La2Pt4GaAs3 (space group P-4m2) by r2SCAN → imaginary part of the interband dielectric function at 0.5 eV 61, imaginary part of the interband dielectric function at 0.75 eV 32, imaginary part of the interband dielectric function at 1 eV 22, imaginary part of the interband dielectric function at 1.25 eV 13, imaginary part of the interband dielectric function at 1.5 eV 12, imaginary part of the interband dielectric function at 2 eV 16
EuCo2As2 (space group I4/mmm) by r2SCAN → imaginary part of the interband dielectric function at 0.5 eV 37, imaginary part of the interband dielectric function at 0.75 eV 43, imaginary part of the interband dielectric function at 1 eV 30, imaginary part of the interband dielectric function at 1.25 eV 20, imaginary part of the interband dielectric function at 1.5 eV 18, imaginary part of the interband dielectric function at 2 eV 14
AlB2-type molybdenum diboride by r2SCAN → imaginary part of the interband dielectric function at 3 eV 9.9, imaginary part of the interband dielectric function at 5 eV 6.7
cubic Laves phase MgZn2 by r2SCAN → imaginary part of the interband dielectric function at 3 eV 9.5, imaginary part of the interband dielectric function at 5 eV 1.8